PET-OMat-S (machine-learned potential) gives a N substitutional on C (NC) (next to 4 Nb and 2 Ta) in Ta2NbC3 in #139 (1-in-15 replacement) a substitutional energy of -0.90 eV.
r2SCAN+rVV10 predicts that a Re substitutional on Mo (ReMo) in WMoS3Se in #156 (1-in-4 replacement) has a substitutional energy of 1.94 eV.